{"formula": "Cs2LaScCd2S6", "sg": "C2/m", "case": "1 + 1 superlattice", "xc": "r2SCAN meta-GGA", "remark": "doubtful", "electron effective mass [m_e]": 1.27}
{"formula": "Fe3CuBi2Sb2Te4", "sg": "Pm", "case": "1 + 1 superlattice", "xc": "HSE06 hybrid DFT", "remark": "not the ground state", "average DOS within approximately ±0.4 eV of the Fermi level [states/eV per atom]": 0.127, "spin polarisation near the Fermi level [%]": -45.95, "highest spin magnetic moment among all atomic sites [μ_B]": 2.981}
{"formula": "Mo2RuPtSi2", "sg": "P2_1/c", "case": "2 + 2 superlattice", "xc": "HSE06 hybrid DFT", "E_form [eV per atom]": -0.5}
{"formula": "RuIrNi4Al2C", "sg": "P4mm", "case": "1 + 1 superlattice", "xc": "DFT (PBEsol)", "volume [Å³ per atom]": 12}
{"formula": "LaCuHgAu", "sg": "Amm2", "case": "1 + 1 superlattice", "xc": "DFT (PBEsol)", "volume [Å³ per atom]": 22}
{"formula": "TiNbIr2SiGe", "sg": "P3m1", "case": "1 + 1 superlattice", "xc": "DFT (PBEsol)", "remark": "doubtful: the cells may differ in a second way, such as a distortion that only some of them made, so their differences needn't come from the stated change", "E_form [eV per atom]": -0.8}
{"formula": "LaNbVSi2C", "sg": "P4/mmm", "case": "2 + 2 superlattice", "xc": "OFR2", "calculated bandgap [eV]": 0.0}
{"formula": "Ga2In2PAs3", "sg": "Pmm2", "xc": "r2SCAN meta-GGA", "direction-averaged hole mass mh (harmonic mean) [m_e]": 0.091}
{"formula": "Ti6TaNb", "sg": "P2_1/m", "case": "2 + 2 superlattice", "xc": "PET-OMAD-S (machine-learned potential)", "remark": "doubtful: it relaxed to a cell whose proportions differ from the given one's by over 8%", "volume [Å³ per atom]": 17}
{"formula": "MoPt2-type VNi2", "xc": "mBEEF", "E_form [eV per atom]": -0.3}
{"formula": "Sc2InAlN4", "sg": "Pm", "xc": "PET-OMAD-S+D3(BJ) (machine-learned potential)", "volume [Å³ per atom]": 13}
{"formula": "NiCuSn4", "sg": "P4/mmm", "xc": "r2SCAN meta-GGA", "calculated bandgap [eV]": 0.0}